Computed values

When the Ga_Si-C_i complex in c-silicon (charge state -1, Cs symmetry) is calculated with r²SCAN, the mean distance from C to 3 Si neighbours (for the defect's C, 64-site cell, one k-point) is 1.784 Å and the net spin moment is 0 μB.

When the C_O-Na_i complex in α-quartz silica [P3221] (C1 geometry, q = -1) is calculated with PBEsol at r²SCAN's lattice, the mean distance from C to 3 Si neighbours (for the defect's C) is 1.754 Å.